{"formula": "amorphous HfO2 with 6.7 OH per nm²", "case": "Hf(NO3)4 adsorbed on a full inhibitor layer of acetic acid (bound by AcOH + OH* → C2H3O2* + H2O; 6.7 per nm²), less one molecule per cell,, 1.19 nm² cell, gas at 10 Pa", "xc": "transition-state theory on r2SCAN+rVV10", "remark": "not checked against measurements; one patch of a glass that a learned potential made; with estimated vibrations", "log10 of the equilibrium fractional coverage by the intact molecule, ignoring reactions (250 °C)": -1.6}
{"formula": "clean W(110) surface", "case": "H2 adsorbed on a full inhibitor layer of C6H6 (bound by C6H6 → C6H5* + ½ H2; 2.7 per nm²), supercell area 1.48 nm², p_gas = 10 Pa", "xc": "transition-state theory on r2SCAN+rVV10", "remark": "this method missed its lab check on layers' densities and losses", "log10 of the equilibrium fractional coverage by the intact molecule, ignoring reactions (250 °C)": -7.9}
{"formula": "bare Cu(111)", "case": "tricarbonyl(1,3-cyclohexadiene)ruthenium adsorbed on a full inhibitor layer of butanethiol (bound by BuSH → C4H9S* + ½ H2; 6.1 per nm²), 1.48 nm² cell, gas at 10 Pa", "xc": "transition-state theory on optB88-vdW//r2SCAN+rVV10", "remark": "not checked against measurements; with estimated vibrations", "log10 of the equilibrium fractional coverage by the intact molecule, ignoring reactions (250 °C)": -9.9}
{"formula": "clean TiN(100)", "case": "MoCl5 adsorbed on a full inhibitor layer of diethyl sulfide (bound by Et2S → C2H5S* + C2H5*; 2.2 per nm²), less one molecule per cell,, supercell area 1.78 nm², p_gas = 10 Pa", "xc": "transition-state theory on optB88-vdW//r2SCAN+rVV10", "remark": "not checked against measurements; its electronic state is in doubt; with estimated vibrations", "log10 of the equilibrium fractional coverage by the intact molecule, ignoring reactions (400 °C)": 0.0}